Computed values

Calculations on Gd2Y2O4TeCl2 (space group I4/mmm, No. 139) with r²SCAN yield a rigidity modulus of 40 GPa and an elastic modulus of 104 GPa.

Calculations on Ni9In7Ga2 (space group P6/mmm, No. 191) with r²SCAN yield a rigidity modulus of 57 GPa and an elastic modulus of 147 GPa.

With r²SCAN, we obtain for Al2IrO6 (space group P42/mnm, No. 136) a rigidity modulus of 129 GPa and an elastic modulus of 329 GPa.

With r²SCAN, we obtain for Sc2CF2 (space group P-3m1, No. 164) a rigidity modulus of 56 GPa and an elastic modulus of 133 GPa.

With r²SCAN, we obtain for calcium monotelluride (space group P63/mmc, No. 194) a rigidity modulus of 26 GPa and an elastic modulus of 64 GPa.

Calculations on CuSn2Bi3 (space group Imm2, No. 44) with r2SCAN+rVV10 yield a rigidity modulus of 15 GPa and an elastic modulus of 40 GPa.

With r2SCAN+rVV10, we obtain for diphosphorus trisulfide (space group P2/c, No. 13) a rigidity modulus of 11 GPa and an elastic modulus of 27 GPa.

Calculations on Cs2BaGeCl6 (space group Cm, No. 8) with r²SCAN yield a rigidity modulus of 8 GPa and an elastic modulus of 20 GPa.

With r²SCAN, we obtain for SnO2 (space group C2/m) a rigidity modulus of 74 GPa and an elastic modulus of 195 GPa. When SnO2 (P42/mnm) is measured, the shear modulus is 101.7 GPa and the Young's modulus is 263 GPa (298 K).

With r²SCAN, we obtain for Ba2Zn5O7 (space group Pmn21, No. 31) a rigidity modulus of 38 GPa and an elastic modulus of 102 GPa.

Calculations on LiSiAsO5 (space group P321, No. 150) with r²SCAN yield a rigidity modulus of 81 GPa and an elastic modulus of 202 GPa.

With r2SCAN+U, we obtain for LiMoO2 (space group R-3m, No. 166) a rigidity modulus of 37 GPa and an elastic modulus of 98 GPa.

With r²SCAN, we obtain for AuSi (space group Pmma, No. 51) a rigidity modulus of 33 GPa and an elastic modulus of 90 GPa.

Calculations on FeSbTe (space group P21/c, No. 14) with r²SCAN yield a rigidity modulus of 63 GPa and an elastic modulus of 147 GPa.

With r2SCAN+U, we obtain for Cu2Ti3O8 (space group C2/m, No. 12) a rigidity modulus of 67 GPa and an elastic modulus of 175 GPa.

With r²SCAN, we obtain for Mg3TiNi2 (space group Fd-3m) a rigidity modulus of 53 GPa and an elastic modulus of 132 GPa.

With r²SCAN, we obtain for lutetium tetraboride (space group P4/mbm, No. 127) a rigidity modulus of 133 GPa and an elastic modulus of 322 GPa.

With r2SCAN+U, we obtain for Ca2Ni3O8 (space group C2/m, No. 12) a rigidity modulus of 61 GPa and an elastic modulus of 161 GPa.

With r²SCAN, we obtain for RbTcN2 (space group Fd-3m, No. 227) a rigidity modulus of 20 GPa and an elastic modulus of 57 GPa.

With r²SCAN, we obtain for Ca6FeN5 (space group R3c) a rigidity modulus of 19 GPa and an elastic modulus of 51 GPa.

With r2SCAN+rVV10, we obtain for MgBe2S3 (space group Cc, No. 9) a rigidity modulus of 43 GPa and an elastic modulus of 109 GPa.

With r²SCAN, we obtain for WTe3O12 (space group R-3, No. 148) a rigidity modulus of 114 GPa and an elastic modulus of 248 GPa.

Calculations on In4Ge4Si4AsP3 (space group P21) with r2SCAN+rVV10 yield a rigidity modulus of 45 GPa and an elastic modulus of 112 GPa.

With r²SCAN, we obtain for PbPt3O7 (space group R-3, No. 148) a rigidity modulus of 25 GPa and an elastic modulus of 64 GPa.